Cu1 Si1(001) in Immm was studied in DFT-PBEsol, where its vacuum work function equals 4.15 eV.

O1 Pt1 Y3 in Cmcm was studied in r2SCAN+rVV10, where its formation enthalpy equals -1.84 eV atom⁻¹.

Within DFT-r2SCAN, Fe3 Y1(10-10) in P63/mmc (slab: large) is found to have an E_ads(O) from r2SCAN of -2.905 eV.

Within r2SCAN for the defects, against the other code's G0W0 band edges, O3 Sr1 Zr1 in Pnma is found to have an n-type doping limit below the G0W0 CBM of -0.17 eV.

Al1 Au1 Ti2 in P4/mmm was studied in DFT-r2SCAN, where its bulk modulus B equals 138 GPa.

C1 In1 Zr3 in Pm-3m was studied in DFT-r2SCAN, where its formation enthalpy equals -0.65 eV atom⁻¹.

Bi4 Cd1 Te7 in P-3m1 was studied in HSE06+D3, where its cell volume per atom equals 31.4 Å^3/atom.

Within DFT-r2SCAN, Mg1 Ni1 Si2(20-1) in P21/m (no spin) is found to have a surface energy γ of 1.20 J m⁻².